Computed values

Crystal & Space group & Case & Functional & Remark & Result \\
\hline
IrSi & Pnma & S diffusing interstitially, kick-out path (S onto the Si site, Si ejected), top saddle of the three-dimensional diffusion network, S bonded to 2 Si and 3 Ir & r2SCAN & - & minimum S-Si distance 2.09 angstrom; minimum S-Ir distance 2.22 angstrom; shortest distance from S to any Ir site of the undistorted host lattice 1.64 angstrom; S hop length 2.12 angstrom \\
pristine (010) surface of β-Ga2O3 & - & ordered monolayer of the alcohol C12H26O (R-OH → RO* + H*, R = dodecyl, H* on a surface anion), coverage 2.91 molecules nm⁻², 2 per surface cell & rev-vdW-DF2 & - & number of gauche torsions along the tails, N_g 0 per cell; mean molecule–substrate bond count 1.5 per molecule; mean bond length between adsorbate O and surface Ga 1.94 angstrom \\
dissociation of adsorbed SiHCl3 into SiCl3* and H* on the Ru/Si-terminated (110) surface of CsCl-type RuSi at an O precoverage of 12.3 nm⁻² & - & supercell area of 0.97 nm² & harmonic transition-state theory on RPBE//rev-vdW-DF2 & the surface itself rearranges; the layer rearranges into a lower form than its reference; the layer has a lower arrangement that the search missed; the barrier may be too high, as the path starts above the reactants' lowest state; counts from the reactant's rearranged layer; the top may be too high, as its layer is in a higher form than the reactant's; the search may have missed a lower arrangement of the layer; may include a further rebuilding of the surface; may be too fast, as any rise to the separated fragments isn't counted; the reactant is unbound in this method, so this means little & log₁₀ of the forward rate constant k_f (s⁻¹) at 200 °C -10.6; log₁₀ of the forward rate constant k_f (s⁻¹) at 300 °C -6.6; log₁₀ of the forward rate constant k_f (s⁻¹) at 400 °C -3.8 \\
bare (0001)-oriented cobalt surface & - & Mo atom (in ClMoO2; bonded to 2 O and Cl, and to Co of the surface) of the adsorbed product of the step MoO2Cl2 → MoO2Cl* + Cl*, adsorbed at an areal density of 1.19/nm² & r2SCAN ΔSCF on r2SCAN+rVV10 geometries & not checked against measurements; the product may have lower forms; less sure for a transition metal in a compound & E_B(Mo 3d5/2) + Φ(adsorbate-free surface) − E_B(Mo 3d5/2, Mo bonded to 2 O and 2 Cl in MoO2Cl2 gas) -5.32 eV; Mo 3d5/2 core-level shift excluding final-state screening (vs. Mo coordinated to 2 O and 2 Cl in MoO2Cl2 gas, adsorbate-free substrate work function added) -1.30 eV; final-state (screening) part of the Mo 3d5/2 shift (relative to Mo bonded to 2 O and 2 Cl in gaseous MoO2Cl2, after adding the adsorbate-free surface's work function) -4.02 eV \\
3C-SiC crystal (F-43m) with 3.0×10²¹ cadmium atoms per cubic centimeter incorporated on 6.25% of its silicon sites & - & periodic neutral impurities, r2SCAN lattice of the undoped host, spin-orbit coupling neglected & TASK on r2SCAN geometries & not checked against measurements; its carriers are neither clearly free nor bound & mag. moment/dopant 2 μB; Cd magnetic moment 0.20 μB; magnetic moment on the nearest neighbors of Cd 0.75 μB \\
AlN (wurtzite), Ca content 16.7% and Si content 16.7% of cation sites & - & (0001) film, in-plane biaxial strain +1%, a single quasi-random Al32Ca8Si8N48 configuration, best (lowest) unconstrained path found for reversing P in 48 f.u. & r2SCAN & not checked against measurements & barrier height for polarization switching 67.1 meV per formula unit \\
the transition state of the gas-phase protolysis RhCl3 + H2O2 → Rh(OOH)Cl2 + HCl & - & singlet path & ωB97X-D3(BJ) & - & magnitude of ν_imag 884 cm^-1; Hirshfeld partial charge summed over the first reactant's atoms -0.18 e \\
aqueous-phase reaction of NH2O⁻ with SiHF2-SiH3 (Si cluster model) that breaks the Si-Si bond & - & plus 3 explicit H2O, etchant conc. 1 M, proceeding associatively & ωB97M-V/SMD//B3LYP-D4 & this method missed its lab check; the change with temperature is unreliable & largest free energy barrier at 80 °C measured from the reactants or any preceding minimum 50.3 kJ/mol; base-10 logarithm of the per-bond Eyring rate in s⁻¹ at 80 °C and an etchant concentration of 1 mol L⁻¹ 5.4 \\
gaseous InBr3(PMe3) & - & name: tribromo(trimethylphosphine)indium & G0W0@ωB97X-D3(BJ)//ωB97X-D3(BJ) & not checked against measurements & binding energy of the occupied level numbered 8 from the HOMO, degenerate sets counted once 15.5 eV; binding energy of the occupied level numbered 9 from the HOMO, degenerate sets counted once 16.2 eV; binding energy of the occupied level numbered 10 from the HOMO, degenerate sets counted once 16.6 eV; binding energy of the occupied level numbered 11 from the HOMO, degenerate sets counted once 19.2 eV; binding energy of the occupied level numbered 12 from the HOMO, degenerate sets counted once 22.8 eV; binding energy of the occupied level numbered 13 from the HOMO, degenerate sets counted once 23.3 eV \\
amorphous In-Ga-Zn-O (In:Ga:Zn = 3:2:1) & - & Ga atom (bonded to 5 O; 3.31 Å from the defect) at interstitial H (charge -1; as H on metal; nearest metals In at 1.8 Å, Ga at 2.4 Å, Ga at 2.9 Å, In at 2.9 Å and Zn at 3.0 Å) & LAK on r2SCAN geometries & such values missed their lab check; a learned potential made the glass; usually not the lowest form at this charge & ⁷¹Ga quadrupolar coupling constant C_Q -28.5 MHz \\
amorphous gallium zinc oxide with an atomic Ga:Zn ratio of 2:1 & - & O atom (bonded to 2 Ga and 1 Zn at 1.81 to 1.99 Å), defect-free, melt-quenched sample 5 & r2SCAN with semicore states & such values missed their lab check; a learned potential made the glass & C_Q(¹⁷O) 5.30 MHz \\
decomposition Mo((CH3)3CN)2(N(CH3)2)2(a) → Mo((CH3)3CN)(N(CH3)2)2(a) + (CH3)3CN(a) on pre-covered Mo(321), 5.4 CH3 nm⁻² & - & supercell area of 1.67 nm² & RPBE//rev-vdW-DF2 & the barrier may be far too high, as the path may not begin at the reactant's lowest pose; the layer rearranges into a higher form than its reference, and a lower one may exist; the search may have missed a lower arrangement of the layer; no saddle was found on the path & barrier along the proposed path, relative to the gas-phase reactant 4.84 eV \\
Si2N2O on Si(001) & - & Si atom (bonded to 1 O at 1.67 Å and 3 N at 1.69 to 1.71 Å; 1.6 Å from the defect's centre; 1.4 Å into the amorphous Si2N2O from the interface) at an N vacancy (charge +1; 0.7 Å into the amorphous Si2N2O from the interface) in a stack & HSE06 & one small model of the interface; atoms move off their sites & ground-state intrinsic atomic orbital (IAO) charge on the silicon atom 1.57 e \\
reaction Al(CH3)ClF* → Al(CH3)Cl* + F* on Al-terminated D023-ZrAl3(110) & - & - & rev-vdW-DF2 & this method puts whole depositions too far uphill & reaction energy relative to isolated adsorbed species, without coadsorbate interactions 0.26 eV \\
BBr(OCH3)2 + CH3OH → B(OCH3)3 + HBr (gas-phase protonolysis) & - & - & r2SCAN-D4//ωB97X-D3(BJ) & - & enthalpy change of the reaction at 298 K -53.5 kJ/mol \\
ZrO2 & P21/c & baddeleyite cell with a < b < c and β = 99°, tensile strain along [001] under uniaxial-stress conditions & r2SCAN & on a k-mesh that may miss the band edges & calculated band gap at 7.5% tensile strain 4.33 eV; calculated band gap at 8.1% tensile strain 4.35 eV \\
otherwise bare Ge(001)-(2×1) & - & reaction GeCl3* → GeCl2* + Cl* (decomposition of an adsorbed fragment; the group's Cl moves to a surface Ge atom that is two bonds from its site, and its Ge atom bonds to a surface Ge atom that is bonded to its site) at neighbouring atoms of two dimers in one row (Ge-GeCl3 and Ge-Cl), 2.56 nm² supercell & r2SCAN+rVV10 & other bonds change too; the surface rearranged as it relaxed & transition-state interatomic distance of the Cl–Ge bond made in the reaction 2.20 angstrom; transition-state interatomic distance of the Ge–Ge bond made in the reaction 3.28 angstrom; transition-state interatomic distance of the Ge–Cl bond broken in the reaction 4.23 angstrom; lower bound on the size of the imaginary frequency along the reaction coordinate at the TS 43 cm^-1 \\
gaseous NbF5(SMe2) & - & name: (dimethyl sulfide)pentafluoroniobium & binary-encounter-Bethe (BEB) theory on Hartree-Fock orbitals with an ωB97M-V threshold & not checked against measurements & k_ion (Maxwellian electrons, k_BT = 2 eV) 1.3e-16 m³/s; k_ion (Maxwellian electrons, k_BT = 3 eV) 1.3e-15 m³/s; k_ion (Maxwellian electrons, k_BT = 5 eV) 1.1e-14 m³/s; k_ion (Maxwellian electrons, k_BT = 10 eV) 7.5e-14 m³/s \\
H3PO4-aided aqueous reaction of water with the SiBN model cluster Si(NH2)3-NHBH2 that breaks the Si–N bond & - & plus 3 explicit H2O, etchant conc. 1 M, proceeding associatively & ωB97M-V/SMD//B3LYP-D4 & this method missed its lab check & electronic energy of the product complex relative to the isolated reactants -215.2 kJ/mol \\
SiO2-capped Si0.75Ge0.25(110) pseudomorphically strained to silicon & - & O atom (bonded to 2 Si at 1.61 to 1.68 Å with an angle of 140°; 3.3 Å from the defect's centre; 0.8 Å into the amorphous SiO2 from the interface) at a Si dangling bond (backed by three Si, a centre of the Pb family) (charge -1; 0.5 Å into the Si0.75Ge0.25 from the interface) in a stack & PBEsol ΔSCF on HSE06 geometries & atoms' shifts narrowly missed their lab check; one small model of the interface & XPS binding-energy shift of O 1s from the same atom's defect-free value -0.47 eV; O 1s chemical shift due to initial-state effects, relative to the same atom in the defect-free system -0.45 eV; O 1s chemical shift due to final-state effects, relative to the same atom in the defect-free system -0.02 eV \\
MgO & Fm-3m & Al on Mg's site next to a vacancy of Mg, charge 0, spin 1/2, about Cs symmetry, nucleus: Mg with 6 O at 2.00 to 2.22 Å, 2.22 Å from the atom with the most spin & HSE06 & HSE06, which gave the structure, may spread the hole too far; its structure isn't quite that of the measured centre; the isotropic part lacks core polarization & isotropic HFCC of magnesium-25 5.48 MHz; ²⁵Mg axial hyperfine parameter b (A∥ = a + 2b) -0.85 MHz \\
gaseous NbCl5(OMe2)⁻ & - & doublet, anion of: pentachloro(dimethyl ether)niobium & ωB97X-D3(BJ) & - & net Hirshfeld charge on the Nb atom 0.57 e; lowest Hirshfeld (stockholder) charge at any one chlorine centre -0.36 e; highest net charge on an individual chlorine atom from Hirshfeld population analysis -0.30 e; total Hirshfeld charge on the dimethyl ether ligand 0.05 e; Hirshfeld spin on Nb 0.80; minimum Hirshfeld atomic spin population ρ_s(Cl) 0.00 \\
initially bare 4H-SiC(11-20), after adsorbing 7.5 HBr per nm² & - & removal of one surface atom as SiBr4(g), 1.07 nm² cell & HSE06//r2SCAN+rVV10 & not checked against measurements; an upper bound & lowest-energy removal cost among the sites examined, any ligands taken off the surface 7.75 eV \\
amorphous SiO2 with 4.1 F per nm² & - & etch step (*O)SiF3 + HF(g) + NH3(g) → *OH + NH3(g) + SiF4(g) (HF breaking the last Si-O back bond, with NH3 as the proton's relay; once the site has reacted with 2 HF), at the Si that starts bonded to F at 1.56, F at 1.57, F at 1.57 and O at 1.60 Å, whose 1.60 Å bond breaks, 1.45 nm² cell & HSE06-D3(BJ)//r2SCAN+rVV10 & r2SCAN+rVV10 missed its lab check on barriers; a barrierless path may exist; a higher saddle may lie on the way; one patch of a glass that a learned potential made; one site of one small amorphous model; the saddle covers only a later part of the step; the saddle covers only part of the step; the surface is metastable, as it has a lower form & reverse barrier from the adsorbed products 0.10 eV \\
Si3Ge (P-4m2) with Te on 3.12% of the Ge sites (3.8×10²⁰ cm⁻³) & - & ordered alloy, periodic array of neutral dopants, at the undoped r2SCAN lattice, no spin-orbit coupling & TASK on r2SCAN geometries & not checked against measurements & number of free electrons per dopant atom 2 \\
reaction Ni(CO)4* → Ni(CO)3* + CO* on Ni/Si-terminated NiSi(111) precovered with 4.3 I per nm² & - & supercell area of 1.16 nm² & harmonic transition-state theory on optB88-vdW//rev-vdW-DF2 & the same calculation in rev-vdW-DF2 missed its lab check on clean surfaces' barriers; may be too fast, as any rise to the separated fragments isn't counted & log₁₀ of the forward rate constant k_f (s⁻¹) at 200 °C 2.9; log₁₀ of the forward rate constant k_f (s⁻¹) at 300 °C 4.0; log₁₀ of the forward rate constant k_f (s⁻¹) at 400 °C 4.7; log10 of the reactive uptake coefficient at 300 °C, excluding site blocking by the layer -8.0 \\
Sr+W co-substituted ZrO2 with the tetragonal P42/nmc structure (cation-site fractions: 6.25% Sr, 6.25% W) & - & zero stress, one Zr28Sr2W2O64 special quasirandom structure (SQS) & r2SCAN & the same calculation in r2SCAN+rVV10 missed its lab check & ΔE vs. Pca2_1 -21.1 meV per formula unit \\
the aqueous cleavage of the Hf-O bond of Hf(OH)3-OSi(OH)3 (a cluster model of a silicate of Hf) by H3PO4 & - & 3 further explicit waters, etchant at 1 mol/L, a path on which the metal first binds the new group & ωB97M-V/SMD//B3LYP-D4 & this method missed its lab check; the change with temperature is unreliable; the metal has fewer neighbors than in many solids, so may react far more easily than its film; the metal may hold too few waters; ωB97M-V's barriers on metals are below measured ones; forms with a further bridge, which can be much lower, were left out & base-10 logarithm of the per-bond Eyring rate in s⁻¹ at 80 °C and an etchant concentration of 1 mol L⁻¹ 3.5; base-10 logarithm of the per-bond Eyring rate in s⁻¹ at 160 °C and an etchant concentration of 1 mol L⁻¹ 5.1 \\
dissociation of adsorbed SiF into adsorbed F and Si on Rh(100) & - & - & RPBE//rev-vdW-DF2 & not checked against measurements & reaction energy relative to isolated adsorbed species, without coadsorbate interactions 1.59 eV \\
amorphous In-Ga-Zn-O (In:Ga:Zn = 1:3:2) & - & O atom (bonded to 1 In, 1 Ga and 2 Zn; 3.92 Å from the defect) at an O vacancy holding two H (charge 0; as two H on metals; the missing O was bonded to 2 Ga and 2 Zn; nearest metals Zn at 1.9 Å, Ga at 2.0 Å, Ga at 2.1 Å, Zn at 2.4 Å and Zn at 3.4 Å) & HSE06 on r2SCAN geometries & such values missed their lab check; a learned potential made the glass & C_Q(¹⁷O) 4.29 MHz \\
the reaction H2* → 2 H* on Al/Co-terminated CoAl(110) precovered with 7.7 CH3 per nm² & - & 0.91 nm² cell & harmonic transition-state theory on r2SCAN+rVV10//rev-vdW-DF2 & the same calculation in rev-vdW-DF2 missed its lab check on clean surfaces' barriers; the slab's lower magnetic state isn't used & log10 of the backward rate constant in site⁻¹ s⁻¹ at 300 °C and unit coverages -6.3; log10 of the reactive uptake coefficient at 300 °C, excluding site blocking by the layer -11.2 \\
a-Al2O3 on a-InGa3Zn2O8 & - & Zn atom (bonded to 4 O at 2.00 to 2.05 Å; bonded to the added O; 5.9 Å into the amorphous InGa3Zn2O8 from the interface) at interstitial O (charge -2; 6.5 Å into the amorphous InGa3Zn2O8 from the interface) in a stack & r2SCAN ΔSCF on HSE06 geometries & atoms' shifts narrowly missed their lab check; one small model of the interface; includes a wider rearrangement of the stack; atoms move off their sites & XPS binding-energy shift of Zn 2p from the same atom's defect-free value -0.36 eV \\